6R-TaS2 in R3m, Sn substituting for Ta (site 2 of 2), 1 in 8 by LDA => density of states within about 0.4 eV of the Fermi level 0.457 states/eV per atom